DFT results

## 4H-NbSe2, I at the Se position (site 2 of 4), sublattice concentration 1/24
PET-OMat-S (machine-learned potential) results
remark: doubtful: it includes the strain energy of another functional's geometry
substitution energy: 0.12 eV

## AlB5N6 in No. 8, Se at the N position (site 2 of 6), sublattice concentration 1/18
optB88-vdW results
net spin moment of the cell: 1 μB
largest spin moment on one atom: 0.282 μB

## Zr3NbC4(11-20) surface in No. 166, film 6.6 angstroms in thickness
DFT (LDA) results
remark: doubtful: it includes the strain energy of another functional's geometry
surface energy: 3.57 J/m²

## W3MoS8 in No. 187, vanadium at the Mo position, sublattice concentration 1/4
r²SCAN+D3(BJ) results
lattice constant a: 3.172 Å
lattice constant c: 24.56 Å
mean distance from the doped site to its 6 nearest neighbours: 2.344 Å
change in volume per atom: -0.671 %

## fluorite-type TiH2(110) surface, film 10.8 angstroms in thickness
RPBE results
density of states within about 0.2 eV of the Fermi level: 0.525 states/eV per atom

## Mg14AlBi in No. 187, neutral Mg monovacancy (next to 2 Al and 10 Mg), 32-site supercell
DFT (PBE) results
density of states within about 0.4 eV of the Fermi level: 0.451 states/eV per atom

## WMoSe4 in No. 6, ultrathin sheet, 4L
DFT (LDA) results
remark: doubtful
ionization potential: 5.21 eV

## VMo3N4 in No. 164, neutral Mo monovacancy (site 1 of 2), 32-atom host supercell, chemical potentials taken from the elemental phases
DFT (PBEsol) results
formation energy: 2.11 eV